| formula | symmetry | case | theory | remark | result |
|---|---|---|---|---|---|
| reaction Ti(NH2)CpCl3* → Ti(NH2)CpCl2* + Cl* on N/Ti-terminated TiN(100) | - | - | harmonic transition-state theory on rev-vdW-DF2 | this method missed its lab check on barriers | log10 of the forward rate constant in s⁻¹ (200 °C) 5.3; log10 of the forward rate constant in s⁻¹ (300 °C) 6.7; log10 of the forward rate constant in s⁻¹ (400 °C) 7.7; log10 of the backward rate constant in s⁻¹ (300 °C, per site at unit coverages) 5.9 |
| amorphous SiO2 | - | one Cl2 molecule, at one cell's bottleneck, in a ring of 9 Si and 9 O atoms, centred 2.46 Å from the nearest atom of the undisturbed glass, closest contact Cl to O 2.85 Å, at the transition state | r2SCAN+rVV10 | a learned potential made the glass | harmonic wavenumber of the guest with the glass held still (highest mode) 550 cm-1; harmonic wavenumber of the guest with the glass held still (2nd highest mode) 190 cm-1; harmonic wavenumber of the guest with the glass held still (3rd highest mode) 150 cm-1; harmonic wavenumber of the guest with the glass held still (4th highest mode) 80 cm-1; harmonic wavenumber of the guest with the glass held still (5th highest mode) 50 cm-1 |
| AlN2Ti | No. 141 | Na atom occupying a Ti lattice site, ordered alloy | r2SCAN meta-GGA | not checked against measurements | solution energy (against bulk Na and bulk Ti) 2.57 eV |
| gaseous butane | - | C atom (bonded to 2 H and 2 C; one of 2 alike), one molecule in free space | r2SCAN on r2SCAN+rVV10 geometries | - | Bader charge of C (ground state) 0.06 e; Bader charge of C (with the core hole, counting its charge) -1.10 e |